{"compound": "RhIrO₄", "space_group": "#65", "method": "revPBE", "DOS within ~0.2 eV of E_F [states/eV per atom]": 0.549}
{"compound": "TiAu4", "space_group": "I4/m", "system": "(110) surface, 9.1 Å film", "method": "GGA-PBEsol", "DOS within ~0.2 eV of E_F [states/eV per atom]": 0.756}
{"compound": "dinickel boride", "space_group": "#140", "system": "(100) surface, 9.8 Å film", "method": "DFT-LDA", "DOS within ~0.2 eV of E_F [states/eV per atom]": 0.695}
{"compound": "PtNi₂CuAl₆", "space_group": "#156", "method": "r2SCAN+rVV10", "DOS within ~0.2 eV of E_F [states/eV per atom]": 0.202}
{"compound": "PtNi₂", "space_group": "#164", "system": "(101̄1) surface, 10.7 Å film", "method": "GGA-PBE", "DOS within ~0.2 eV of E_F [states/eV per atom]": 1.578, "degree of spin polarisation around E_F [%]": -71.31, "largest local magnetic moment (spin contribution) [μ_B]": 0.822}
{"compound": "WNi", "space_group": "#123", "system": "(110) surface, 3.7 Å film", "method": "DFT-LDA", "DOS within ~0.2 eV of E_F [states/eV per atom]": 1.321}
{"compound": "LaAu₂", "space_group": "#191", "method": "LDA (VWN)", "DOS within ~0.2 eV of E_F [states/eV per atom]": 0.803, "Fermi-surface average of v_F [10⁵ m/s]": 4.567}
{"compound": "TiNbC₂", "space_group": "#166", "system": "(101̄0) surface, 3.6 Å film", "method": "GGA-PBEsol", "DOS within ~0.2 eV of E_F [states/eV per atom]": 0.385}
{"compound": "Fe3Ni2", "system": "(110) film, about 8 Å thick ({321} on the underlying cubic axes)", "method": "GGA-PBEsol", "DOS within ~0.2 eV of E_F [states/eV per atom]": 1.088, "degree of spin polarisation around E_F [%]": -67.54, "largest local magnetic moment (spin contribution) [μ_B]": 2.769}
{"compound": "CoNiGeSi", "space_group": "#11", "system": "(010) surface, 8.1 Å film", "method": "GGA-PBE", "DOS within ~0.2 eV of E_F [states/eV per atom]": 0.578}
{"compound": "CuNi₃", "system": "thin film exposing the (111) face, about 8 Å thick, with Pt for the outermost Cu", "method": "GGA-PBEsol", "DOS within ~0.2 eV of E_F [states/eV per atom]": 1.574, "degree of spin polarisation around E_F [%]": -70.11, "largest local magnetic moment (spin contribution) [μ_B]": 0.603}
{"compound": "TiCo₂Al", "space_group": "#123", "system": "(110) surface, 4.2 Å film", "method": "GGA-PBE", "DOS within ~0.2 eV of E_F [states/eV per atom]": 0.849, "largest local magnetic moment (spin contribution) [μ_B]": 0.000}